{"compound": "Si4O5N2 on Si(001)", "system": "O atom (bonded to 1 B at 1.37 Å and 1 Si at 1.68 Å with an angle of 150°; bonded to the added B; 0.7 Å into the amorphous Si4O5N2 from the interface) at a Si dangling bond (backed by two N and one O) with B in place of the Si (charge 0; 1.6 Å into the amorphous Si4O5N2 from the interface) in a stack", "method": "r²SCAN ΔSCF on HSE06 geometries", "remark": "atoms' shifts narrowly missed their lab check; one small model of the interface", "defect-induced shift in the O 1s binding energy of the same atom [eV]": 0.32}
{"compound": "reactant complex of the gas-phase ligand exchange MoH2Cp2 + AlCl3 → MoH2CpCl + AlCpCl2", "system": "singlet", "method": "ωB97X-D3(BJ)", "Al–C distance (bond formed in the reaction) [Å]": 2.85, "Mayer bond order of the new Al–C bond made by the reaction": 0.05}